* CdPd (space group Pm-3m): r²SCAN net magnetization 0.00 μ_B/atom
* FeGaSn (space group I4mm): r²SCAN net magnetization 0.00 μ_B/atom
* AgLi2Sn2 (space group I4_1/amd): r²SCAN net magnetization 0.00 μ_B/atom
* Cu(H2PO2)2 (space group P21/c): r2SCAN+rVV10 (remark: the magnetic order is undecided) net magnetization 0.09 μ_B/atom